Calculated properties

PBE0-D3(BJ)/SMD//B3LYP-D4 gives the wet-etch step in which H3PO4 and H3O⁺ in water jointly break the Si-O bond of the SiO2 cluster model Si(OSiH3)F2-OSiH3 (1 M pre-complexed etchant, +3 explicit H2O, associative route) (remark: this method missed its lab check; the change with temperature is unreliable) a log10 of the reaction rate per bond in 1/s from the Eyring equation at 80 °C with the preassociated etchant complex at 1 M of 0.5 and a log10 of the reaction rate per bond in 1/s from the Eyring equation at 160 °C with the preassociated etchant complex at 1 M of 0.8. ωB97M-V/C-PCM//B3LYP-D4 gives the aqueous cleavage of the Ga-O bond of Ga(OH)F(H2O)-OGa(OH)2(H2O) (a cluster model of Ga2O3) by HCl (3 further explicit waters, etchant at 1 mol/L, its parts already together, a path on which the metal first binds the new group) (remark: this method missed its lab check; the change with temperature is unreliable; the metal has fewer neighbors than in many solids, so may react far more easily than its film; the metal may hold too few waters; ωB97M-V's barriers on metals are below measured ones; forms with a further bridge, which can be much lower, were left out) a log10 of the reaction rate per bond in 1/s from the Eyring equation at 80 °C with the preassociated etchant complex at 1 M of 5.0. DLPNO-CCSD(T)/CBS//B3LYP-D4 plus ωB97M-V/SMD solvation gives hydrolytic Ge–N bond cleavage with H3O⁺ in acidic aqueous solution (oxidised germanium nitride surface modelled as a GeF3-NH2 cluster) (3 additional explicit water molecules, 1 M etchant, associative mechanism) (remark: this method missed its lab check; the change with temperature is unreliable) a lg(k/s⁻¹) per bond from Eyring theory at 80 °C and c(etchant) = 1 mol/L of -1.9 and a lg(k/s⁻¹) per bond from Eyring theory at 160 °C and c(etchant) = 1 mol/L of 0.9. PBE0-D3(BJ)/SMD//B3LYP-D4 predicts that Si nitride Si-N scission by H3PO4 (SiF3-N(SiH3)2 cluster, aqueous phase) (4 additional explicit water molecules, 1 M etchant, associative mechanism) (remark: this method missed its lab check; the change with temperature is unreliable; ωB97M-V's Si-N barriers are far below those from measured etch rates) has a lg(k/s⁻¹) per bond from Eyring theory at 80 °C and c(etchant) = 1 mol/L of 6.6 and a lg(k/s⁻¹) per bond from Eyring theory at 160 °C and c(etchant) = 1 mol/L of 5.7. LC-ωPBE-D3(BJ)/SMD//B3LYP-D4 predicts that HF2⁻-mediated Zr–O bond scission in the ZrO2 model cluster Zr(OH)3-OZr(OH)3 in water (explicit solvation by 2 further H2O, 1 mol dm⁻³ etchant, mechanism in which the metal first coordinates the new ligand) (remark: this method missed its lab check; the change with temperature is unreliable; the metal has fewer neighbors than in many solids, so may react far more easily than its film; the metal may hold too few waters; ωB97M-V's barriers on metals are below measured ones; forms with a further bridge, which can be much lower, were left out) has a lg(k/s⁻¹) per bond from Eyring theory at 80 °C and c(etchant) = 1 mol/L of 3.8. r2SCAN-D4/SMD//B3LYP-D4 predicts that the aqueous-phase hydrolysis of the Al-N linkage by water in the AlCl2(H2O)-NHAl(OH)2(H2O) cluster representing AlN (pure-water hydrolysis, 3 explicit water molecules added) (remark: this method missed its lab check; the change with temperature is unreliable; the metal has fewer neighbors than in many solids, so may react far more easily than its film; the metal may hold too few waters; ωB97M-V's barriers on metals are below measured ones; forms with a further bridge, which can be much lower, were left out) has a log10 of the Eyring rate constant per bond (s⁻¹) in pure water at 80 °C of 4.3 and a log10 of the Eyring rate constant per bond (s⁻¹) in pure water at 160 °C of 6.0. DLPNO-CCSD(T)/CBS//B3LYP-D4 plus ωB97M-V/SMD solvation predicts that the aqueous cleavage of the Si-O bond of SiF3-OSiH3 (a cluster model of SiO2) by HF2⁻ (no further explicit waters, etchant at 1 mol/L, associative path) (remark: this method missed its lab check; the change with temperature is unreliable; with so few waters the barrier may be far off) has a lg(k/s⁻¹) per bond from Eyring theory at 80 °C and c(etchant) = 1 mol/L of 2.3. PBE0-D3(BJ)/SMD//B3LYP-D4 predicts that the aqueous cleavage of the Si-C bond of Si(OH)3-CF3 (a cluster model of a low-k film, as made or after a plasma) by water (3 further explicit waters, in pure water, associative path) (remark: this method missed its lab check; the change with temperature is unreliable) has a log10 of the Eyring rate constant per bond (s⁻¹) in pure water at 80 °C of -3.1 and a log10 of the Eyring rate constant per bond (s⁻¹) in pure water at 160 °C of -1.9. LC-ωPBE-D3(BJ)/SMD//B3LYP-D4 predicts that Ti–O bond cleavage in Ti(OH)3-OTi(OH)3 (a cluster model of TiO2) by HF in aqueous solution (explicit solvation by 2 further H2O, 1 mol dm⁻³ etchant, mechanism in which the metal first coordinates the new ligand) (remark: this method missed its lab check; the change with temperature is unreliable; the metal has fewer neighbors than in many solids, so may react far more easily than its film; the metal may hold too few waters; ωB97M-V's barriers on metals are below measured ones; forms with a further bridge, which can be much lower, were left out) has a lg(k/s⁻¹) per bond from Eyring theory at 80 °C and c(etchant) = 1 mol/L of 5.7. PBE0-D3(BJ)/SMD//B3LYP-D4 predicts that HF2⁻-induced Ge–Ge cleavage of GeH2(GeH3)-GeH3 in water (cluster model for Ge) (extra explicit H2O: 4, etchant: 1 mol/L, pathway: direct, no adduct) (remark: this method missed its lab check; the change with temperature is unreliable; rough, as its top isn't a saddle; ωB97M-V's barriers for Ge and SiGe are far above those from measured etch rates) has a lg(k/s⁻¹) per bond from Eyring theory at 80 °C and c(etchant) = 1 mol/L of -10.3. LC-ωPBE-D3(BJ)/SMD//B3LYP-D4 predicts that the aqueous GaF2(H2O)-OGa(OH)2(H2O) + H2O2 reaction (Ga–O cleaved, etchant O–O bond preserved, Ga2O3 cluster model) (explicit solvation by 3 further H2O, 1 mol dm⁻³ etchant, mechanism in which the metal first coordinates the new ligand) (remark: this method missed its lab check; the change with temperature is unreliable; the metal has fewer neighbors than in many solids, so may react far more easily than its film; the metal may hold too few waters; ωB97M-V's barriers on metals are below measured ones; forms with a further bridge, which can be much lower, were left out) has a lg(k/s⁻¹) per bond from Eyring theory at 80 °C and c(etchant) = 1 mol/L of 5.7. LC-ωPBE-D3(BJ)/SMD//B3LYP-D4 predicts that the aqueous cleavage of the Si-O bond of SiF3-OTi(OH)3 (a cluster model of a silicate of Ti) by water (3 further explicit waters, in pure water, associative path) (remark: this method missed its lab check; the change with temperature is unreliable; the vibrations don't confirm a saddle; the metal has fewer neighbors than in many solids, so may react far more easily than its film; the metal may hold too few waters; forms with a further bridge, which can be much lower, were left out) has a log10 of the Eyring rate constant per bond (s⁻¹) in pure water at 80 °C of 4.3 and a log10 of the Eyring rate constant per bond (s⁻¹) in pure water at 160 °C of 4.2. LC-ωPBE-D3(BJ)/SMD//B3LYP-D4 predicts that Si–C bond scission in Si(OH)F2–CH3 (low-k SiCOH cluster model) by HF together with H3O⁺ in water (1 M pre-complexed etchant, +3 explicit H2O, associative route) (remark: this method missed its lab check; the change with temperature is unreliable) has a log10 of the reaction rate per bond in 1/s from the Eyring equation at 80 °C with the preassociated etchant complex at 1 M of -11.4. r2SCAN-D4/SMD//B3LYP-D4 predicts that aqueous-phase rupture of the In–O linkage in In(OH)2(H2O)-OIn(OH)2(H2O), a cluster mimicking In2O3, by HF2⁻ in the presence of NH4⁺ (via initial addition of the incoming ligand to the metal, 1 M etchant as a preformed complex, 3 added explicit waters) (remark: this method missed its lab check; the change with temperature is unreliable; the metal has fewer neighbors than in many solids, so may react far more easily than its film; the metal may hold too few waters; ωB97M-V's barriers on metals are below measured ones; forms with a further bridge, which can be much lower, were left out) has a log10 of the reaction rate per bond in 1/s from the Eyring equation at 80 °C with the preassociated etchant complex at 1 M of 4.5. LC-ωPBE-D3(BJ)/SMD//B3LYP-D4 gives Si–N bond cleavage in SiF3-NHCH3 (a cluster model of SiCN) by H3PO4 in aqueous solution (3 additional explicit water molecules, 1 M etchant, associative mechanism) (remark: this method missed its lab check; the change with temperature is unreliable; ωB97M-V's Si-N barriers are far below those from measured etch rates) a lg(k/s⁻¹) per bond from Eyring theory at 80 °C and c(etchant) = 1 mol/L of 2.9 and a lg(k/s⁻¹) per bond from Eyring theory at 160 °C and c(etchant) = 1 mol/L of 5.0. LC-ωPBE-D3(BJ)/SMD//B3LYP-D4 predicts that the aqueous cleavage of the In-N bond of In(OH)F(H2O)-NHIn(OH)2(H2O) (a cluster model of InN) by acid hydrolysis with H3O⁺ (3 further explicit waters, etchant at 1 mol/L, hydrolysis) (remark: this method missed its lab check; the metal has fewer neighbors than in many solids, so may react far more easily than its film; the metal may hold too few waters; ωB97M-V's barriers on metals are below measured ones; forms with a further bridge, which can be much lower, were left out) has a lg(k/s⁻¹) per bond from Eyring theory at 25 °C and c(etchant) = 1 mol/L of -1.0.